Calculated properties

r2SCAN-D4//ωB97X-D3(BJ) gives the product complex of the gas-phase silylation Co(acac)2 + SiH2Cl2 → Co(SiHCl2)(acac) + Hacac (quartet; Hacac: acetylacetone (enol), acac: acetylacetonate) (remark: not checked against measurements) a ΔH(298 K) relative to separated reactants of 49.5 kJ/mol.
r2SCAN+rVV10 gives a Si atom (bonded to 2 H and N, and to 2 O of the surface) of intact adsorbed SiH3(NEt2) on hydroxylated monoclinic HfO2(-111), with 2.3 terminal OH and 2.3 bridging OH per nm² (coverage 0.76 per nm²) a minimum Si–H bond length of 1.51 Å, a maximum bond distance r_max(Si–H) of 1.59 Å, a bond distance R(Si–N) of 1.86 Å, a smallest r(Si–O) to a substrate atom of 1.80 Å, a longest Si–O bond length to the surface of 1.82 Å and a z − z(top heavy atom of the adsorbate-free surface) of 0.4 Å.
DFT (PBEsol) predicts that the band of the antisymmetric C-H stretch of CH3 bonded to N (the higher in wavenumber of 2 such; 3 modes per cell) at the reacting site after the step S-H* + Hf(NMe2)4 → S-Hf(NMe2)3* + HNMe2 on Ge(100)-(2×1), with one SH and one H on each dimer, and every SH on the same side of the row (1.3 nm² cell) (remark: the product may have lower forms) has an average interatomic distance in the bonds that stretch of 1.103 Å.
HSE06 hybrid DFT predicts that 1T-ZrS₂ (monolayer, free-standing), defect: Pt adatom (remark: one charge is never the lowest in HSE06 (negative U); such values missed their lab check) has an ε(1+/0) − Ev of 0.35 eV, an Ec − ε(1+/0) of 1.70 eV and a charge-state transition energy E(+1/0) on the absolute vacuum scale of -6.76 eV.
r2SCAN on r2SCAN+rVV10 geometries predicts that intact adsorbed Mo(C6H6)2 on amorphous Al2O3 with 7.2 OH per nm² (coverage 0.90 per nm²) (remark: one small patch, and a learned potential made the glass; the surface is metastable, as it has a lower form) has a ΔE_vac relative to the adsorbate-free surface of -0.18 eV.
HSE06 ΔSCF on r2SCAN+rVV10 geometries gives a surface O atom (bonded to 2 Ga, and to Hf of the adsorbate; 0.1 Å below the adsorbate-free surface's top heavy atom; one of 2 alike) beside intact adsorbed HfCp(NMe2)3 on bare β-Ga₂O₃ (010) surface (coverage 0.73 per nm²) (remark: its lab check passed, but had no case like this; the surface is metastable, as it has a lower form; partly dissociated, with a bond stretched by over 18%; a bond of the surface opens) an O 1s BE (vs. E_vac of the adsorbate-free surface, one-point calibration to experiment) of 536.41 eV and an O 1s BE shift from the substrate signal of 0.11 eV.
r2SCAN meta-GGA predicts that a freestanding (100) thin film (t = 1.28 nm) of NiSi in No. 62 (20 atomic layers, both faces Si-terminated and cut 0.87 Å above the next Ni layer, with 5.4 H atoms/nm² adsorbed in an ordered layer on the top face) has an adsorbate height h_H measured from the film's topmost atom of -0.26 Å and a shortest H(ads)–Ni interatomic distance of 1.66 Å.
harmonic transition-state theory on optB88-vdW//rev-vdW-DF2 gives Hf(NH₃)I(a) → Hf(NH₂)I(a) + H(a) on HfN(100)-Hf/N (remark: the same calculation in rev-vdW-DF2 missed its lab check on barriers; the barrier may be too low, as DFT didn't follow the whole path) a log10 of the forward rate constant in s⁻¹ at 200 °C of 9.7, a log10 of the forward rate constant in s⁻¹ at 300 °C of 10.1, a log10 of the forward rate constant in s⁻¹ at 400 °C of 10.4 and a log₁₀(k_−1/s⁻¹), reverse step, per site with θ = 1 for each reacting adsorbate, T = 300 °C of -6.4.
RPBE gives a 5-atom Pd cluster on bare NiAl(110) (lowest form found, unreacted with the surface) (remark: the same calculation in r2SCAN+rVV10 missed its lab check; this method wrongly makes the bulk metal magnetic) an E_form per atom (vs. bulk metal) of -0.20 eV.
HSE06 hybrid DFT gives the complex formed by a carbon antisite on the silicon site and gallium on the silicon site in 4H-SiC (4H polytype, charge 0, spin 1/2, on the hexagonal site of Si and the quasi-cubic site of Si, about Cs symmetry, nucleus: C with 3 Si at 1.85 to 1.88 Å and 1 Ga at 1.98 Å, 3.28 Å from the atom with the most spin, mean of 2 alike) an A(¹³C) principal value (smallest in magnitude) of -0.87 MHz, an intermediate-magnitude principal value of the ¹³C hyperfine tensor of -1.14 MHz, a principal ¹³C hyperfine coupling constant of largest magnitude of 21.2 MHz and a core-polarization correction to the ¹³C Fermi-contact hyperfine coupling of -8.34 MHz.
r2SCAN+rVV10 predicts that the reaction 1/2 I2(g) → I(surface) on clean W(110) surface after uptake of 7.1 I atoms/nm² (0.85 nm² cell) (remark: this method missed its lab check) has a cumulative average reaction energy up to this coverage, starting from zero of -2.30 eV and an avg. reaction energy, initial coverage 4.7 nm⁻², final coverage as stated of -1.47 eV.
rev-vdW-DF2 with spin-orbit coupling predicts that a 3-layer stack of α-In2Se3-type Ga2Se3 (fourfold side down) in AbBcA BcCaB CaAbC stacking (sites lettered from the bottom, anions in capitals) (remark: not checked against measurements; rough, as the gap is nearly or fully closed) has a VBM energy at 0.29 of the Γ→M path referenced to the vacuum level above of -6.166 eV, a contribution of layer 1 from the bottom to the valence band maximum of 0.00 %, a contribution of layer 2 from the bottom to the valence band maximum of 0.00 %, a contribution of layer 3 from the bottom to the valence band maximum of 100 %, a vacuum-aligned CBM at fractional position 0.04 along Γ→K (top-side vacuum reference) of -6.237 eV and a fraction of the CBM state localized on layer 1 from the bottom of 3 %.